Computed values

HfO4Zr (Pc, no. 7), chromium dopant on a hafnium site (Cr_Hf), polar orthorhombic phase, Hf and Zr in alternate (001) planes, charge +1, spin 1/2, about C1 symmetry, nucleus: Hf with 7 O at 2.09 to 2.26 Å, 3.55 Å from the atom with the most spin by HSE06 (remark: hardly checked against measurements for such a metal; may be spin-contaminated; the isotropic part lacks core polarization) → isotropic hyperfine coupling constant of ¹⁷⁷Hf 3.54 MHz, ¹⁷⁷Hf anisotropic hyperfine parameter b (A∥ = a + 2b) 0.49 MHz
Ge(111), with one H on each top Ge atom, etch step (*Ge)GeH3 + H(g) → *Ge• + GeH4(g) (H• breaking the last Ge-Ge back bond), 1.25 nm² cell by r²SCAN+rVV10 (remark: not checked against measurements) → reaction energy from the separated reactants to the separated products -1.04 eV, ΔE from separated reactants to adsorbed products, prior to desorption -1.21 eV, desorption energy of the volatile product 0.17 eV
Ag adatom on bare TiC(100) by transition-state theory on rev-vdW-DF2 with r²SCAN+rVV10's prefactor (remark: the same calculation in r2SCAN+rVV10 missed its lab check on barriers) → Γ_hop per path in the easiest direction at 25 °C 1.3e+08 s⁻¹, Γ_hop per path in the easiest direction at 100 °C 6.6e+08 s⁻¹, Γ_hop per path in the easiest direction at 250 °C 4.3e+09 s⁻¹, Γ_hop per path in the easiest direction at 400 °C 1.2e+10 s⁻¹
bare Si0.5Ge0.5(100), with buckled dimers (p(2×2)), S atom (bonded to H and C, and to Si of the surface) of intact adsorbed EtSH, coverage 0.82 per nm² by r²SCAN+rVV10 (remark: one random arrangement of the alloy) → bonded S–H distance 1.37 Å, bonded S–C distance 1.83 Å, distance from adsorbate S to the bonded surface Si atom 2.31 Å, vertical position with respect to the top non-H surface atom prior to adsorption 1.5 Å
amorphous mixed oxide of indium, gallium and zinc in the atomic proportions 3:1:2, O atom (bonded to 2 In, 1 Ga and 1 Zn; 3.40 Å from the defect) at an O vacancy holding two H (charge +2; as one H on metal and a hydroxyl; the missing O was bonded to 4 In; nearest metals In at 2.1 Å, In at 2.3 Å, In at 2.3 Å, In at 2.6 Å and Ga at 3.5 Å) by HSE06 on r²SCAN geometries (remark: such values missed their lab check; a learned potential made the glass) → C_Q(¹⁷O) 1.35 MHz
an O dangling bond (backed by two Al) with F in place of the O near the interface of amorphous Al2O3 on monolayer MoS2, 2.1 Å into the amorphous Al2O3 from interface 2 by HISS (remark: one site in one model; shallow levels aren't counted) → lowest-energy charge state throughout the monolayer MoS2 gap 0.00 e
a-In-Ga-O (cation ratio In:Ga = 3:1), O atom (bonded to 4 In; 3.29 Å from the defect) at an O vacancy (charge 0; the missing O was bonded to 4 In; nearest metals In at 1.5 Å, In at 2.2 Å, In at 2.2 Å, In at 2.5 Å and In at 3.7 Å) by r²SCAN (remark: not checked against measurements; a learned potential made the glass; with the core hole its sign may differ) → initial-state chemical shift of the O 1s binding energy from its mean in the defect-free film 0.50 eV, O 1s binding energy shift in the initial-state approximation, relative to the same atom without the defect 0.05 eV
a Si dangling bond (backed by two Si and one O) near the interface of HfSiO4 on Si(001), 0.7 Å into the Si from interface 1, the upper (001) face of Si against HfSiO4, total charge 0, reaction: among the atoms of Si• + HCl, a step that breaks O-Hf and O-H and forms Si-H and Si-Cl by HISS (remark: one path at one site in one model; a more direct path may be much lower; not checked against measurements) → reverse energy barrier 1.41 eV
AsGa, arsenic-gallium pair (As_Ga–Ga_As), in the q = 0 charge state by r²SCAN → Bader effective charge of an individual As atom at a distance of 1.2 Å from the defect center -0.02 e, Bader effective charge of an individual Ga atom at a distance of 1.2 Å from the defect center 0.08 e, 3-atom average of the Ga net atomic charge (Bader) at 3.0 Å from the defect center 0.45 e, 3-atom average of the As net atomic charge (Bader) at 3.2 Å from the defect center -0.46 e, 5-atom average of the Ga net atomic charge (Bader) at 4.2 Å from the defect center 0.66 e, 3-atom average of the As net atomic charge (Bader) at 5.0 Å from the defect center -0.67 e
protolytic cleavage of a ligand from TaCl5 by CH3C(O)OH yielding Ta(CH3C(O)O)Cl4 and HCl in the gas phase by CCSD(T)//ωB97X-D3(BJ) (remark: the same calculation in ωB97M-V missed its lab check on transition metals' reaction enthalpies) → 298 K reaction enthalpy -49.2 kJ/mol
beta-Si3N4 (P63/m), Os on Si's site, charge +2, spin 1, about Cs symmetry, nucleus: N with 2 Si at 1.76 to 1.79 Å and 1 Os at 1.86 Å, 1.86 Å from the atom with the most spin, mean of 2 alike by r²SCAN on HSE06 geometries (remark: the ground state is unsure; in a test radical the isotropic part was over 25% off the all-electron value) → isotropic hyperfine parameter A_iso of ¹⁴N 5.25 MHz, nitrogen-14 anisotropic hyperfine parameter (A∥ − a)/2 4.61 MHz
cubic CTa, migration of the In_Ta–V_Ta pair, path: the lowest for long-range travel by GGA-PBEsol (remark: a rival form or path lies close; not checked against measurements) → lowest eigenvalue of the saddle-point elastic dipole tensor relative to the orientation-averaged ground state (positive for lattice expansion) 2.5 eV, intermediate principal value of the saddle-point elastic dipole tensor relative to the orientation-averaged ground state (positive = expansive) 9.1 eV, max. principal value of the migration dipole tensor, transition state minus orientational average of the ground state (> 0 for expansion) 33.5 eV
hydrogen-terminated Ge(110) surface, reaction H* + H* → H2(g) (recombinative desorption) at two top atoms that face each other across a trough (Ge-H and Sn-H), surface cell area 1.36 nm² by r²SCAN+rVV10 (remark: this method missed its lab check on barriers) → activation barrier 1.37 eV, barrier for the back reaction of the adsorbed products 0.08 eV, E_a,overall incl. desorption (largest energy increase from any state to a later one) 1.37 eV
adsorbate-free Co(0001), C atom (in C2H5Zn; bonded to 3 H and C) of the adsorbed product of the step ZnEt2 → ZnEt* + Et*, coverage 1.19 × 10¹⁴ cm⁻² by r²SCAN on r²SCAN+rVV10 geometries (remark: the product may have lower forms; the hole is probably overscreened in this small cell; a charge-transfer final state, so the main line may lie higher) → Bader charge on core-ionised C, counting the hole's positive charge -1.08 e, gain in QTAIM electron population of the adsorbate due to the core hole (exaggerates the charge transfer) 0.60
amorphous mixed oxide of indium, gallium and zinc in the atomic proportions 4:2:3, Zn atom (bonded to 3 O; to 4 O without the defect; 1.73 Å from the defect) at an O vacancy with one H 2.2 Å away (charge -1; as H on metal; the missing O was bonded to 2 In and 2 Ga; the metals nearest to the vacant site are In at 1.5 Å, Zn at 1.7 Å, In at 2.3 Å, Ga at 2.8 Å and Ga at 3.7 Å) by HSE06 on r²SCAN geometries (remark: such values missed their lab check; a learned potential made the glass; metals trap two of the electrons, and in HSE06 such forms are almost never as stable as charge +1; the sign means little, as η is near 1) → QCC C_Q for Zn-67 20.8 MHz
gaseous Al(OSi(OH)(OSiH3)2)(CH3CH(CH3)O)(CH3) by ωB97X-D3(BJ) → permanent dipole moment 2.54 D
amorphous mixed oxide of indium, gallium and zinc in the atomic proportions 2:1:1, O atom (neighbours Ga at 1.93 Å (which has 4 O), Zn at 1.95 Å (4 O), In at 2.14 Å (6 O); 2.53 Å from the defect) at an O vacancy holding one H (charge -1; as H on metal; the missing O was bonded to 1 In, 1 Ga and 1 Zn; nearest metals Zn at 1.5 Å, Ga at 1.8 Å, In at 2.0 Å, Ga at 2.7 Å and Zn at 3.5 Å) by LAK on r²SCAN geometries (remark: such values missed their lab check; a learned potential made the glass; the structure isn't a minimum in HSE06; it may ionize in a larger cell; metals trap two of the electrons, and in HSE06 such forms are almost never as stable as charge +1) → C_Q(¹⁷O) 4.03 MHz, η_Q 0.37
rhombohedral O6Pb2TiZr (R3m, no. 160), tungsten dopant on a lead site (W_Pb), Wyckoff site 3a, coordination number 9 with O ligands, mean distance 2.77 Å, each chemical potential equal to the energy per atom of the pure element by HSE06 (remark: a hybrid suits this metal reservoir poorly; not checked against measurements) → formation energy ΔE_f with the Fermi level at the center of the bandgap -0.41 eV
interstitial Cl near the interface of amorphous Al2O3 on amorphous InGaZnO4, 0.9 Å into the amorphous InGaZnO4 from interface 1, bonded to 1 Ga + 1 Zn at charge +1, bonded to 1 Ga + 1 Zn at charge -1 by HISS (remark: one site in one model; includes a wider rearrangement of the stack; involves a charge at which the stack's own anions bond to each other; the defect moves or rebonds away from this site; not converged with the cell's size; the same calculation in HSE06 missed its lab check) → defect effective U parameter centered on charge state 0 -1.23 eV
adsorbate-free Mo(110), band of the antisymmetric deformation of CH3 bonded to Al and Mo (the lower in wavenumber of 2 such; one mode per cell) at the reacting site after the step AlMe3 → AlMe2* + Me*, 1.1 nm² supercell by r²SCAN+rVV10 (remark: such values missed their lab check in r2SCAN+rVV10; the product may have lower forms) → ω_harm 1327 1/cm, harmonic freq. (deuterated, H → D) 960 1/cm
AlN, hafnium-titanium pair (Hf_Al–Ti_Al), charge 0, spin 1, about C1 symmetry, nucleus: Al with 4 N at 1.86 to 1.91 Å, 3.2 Å from the atom with the most spin by PBEsol on HSE06 geometries → ²⁷Al C_Q 2.90 MHz, integrated spin magnetization in the atom's Voronoi volume 0.010 electrons
oxidation of the Si–Si bond in the silicon cluster model Si(SiH3)F2-SiH3 by HO2⁻ in aqueous solution, explicit solvation by 4 extra waters, 1 molar etchant, oxidation in more than one elementary step by ωB97M-V/SMD//B3LYP-D4 (remark: this method missed its lab check) → reactant complex (RC) electronic energy relative to infinitely separated reactants -39.3 kJ/mol, electronic energy of the adduct intermediate relative to the separated reactants -109.9 kJ/mol, relative electronic energy of TS2 (Si-O forming, Si-Si breaking, O-O breaking, H transfer) vs. separated reactants -71.1 kJ/mol, electronic energy of the post-reaction complex with respect to the separated reactants -667.0 kJ/mol
a-Ga-Zn-O (cation ratio Ga:Zn = 2:1), O atom (bonded to 2 Ga and 1 Zn at 1.84 to 2.05 Å), pristine structure from quench run 3 by HSE06 on r²SCAN geometries (remark: such values missed their lab check; a learned potential made the glass) → C_Q(¹⁷O) 6.56 MHz
Ir (Fm-3m), step along [001] on the (110) surface, unreconstructed, one layer high, from the vicinal (210) surface with terraces 4.1 Å wide by r²SCAN+rVV10 on rescaled PBEsol geometries (remark: this method missed its lab check) → step energy per repeat unit along the edge 385 meV, formation energy per unit length of step edge 100.1 meV/Å